LaBiAl$_2$O$_6$ (R32, No. 155) was studied in r²SCAN+D3(BJ)-ATM, where its hole conductivity effective mass (directional harmonic mean) equals 1.811 m0.
Sc$_2$AlGaN$_4$ (Pmmm, No. 47) was studied in WC, where its hole conductivity effective mass (directional harmonic mean) equals 0.290 m0.
K$_3$Ta$_2$NbO$_9$ (P4/mmm, No. 123) (+6.75% shear strain between [100] and [001]) was studied in PBE (remark: doubtful), where its hole conductivity effective mass (directional harmonic mean) equals 1.473 m0.
Ti$_3$GeO$_8$ (Cm, No. 8) (-1.5% biaxial strain in the (100) plane) was studied in revPBE (remark: doubtful), where its hole conductivity effective mass (directional harmonic mean) equals 2.537 m0.
Ga$_3$AlO$_6$ (Cm, No. 8) (-1% uniaxial strain along [010]) was studied in LDA, where its hole conductivity effective mass (directional harmonic mean) equals 3.663 m0.
Within PBE, HfZrSnGeO$_8$ (I$\bar{4}$, No. 82) is found to have a hole conductivity effective mass (directional harmonic mean) of 2.845 m0.
KCrAs$_2$S$_7$ (C2, No. 5) (+2.4% biaxial strain in the (001) plane) was studied in PBEsol (remark: doubtful), where its hole conductivity effective mass (directional harmonic mean) equals 2.759 m0.
zircon LuVO$_4$ was studied in PBEsol, where its hole conductivity effective mass (directional harmonic mean) equals 5.755 m0.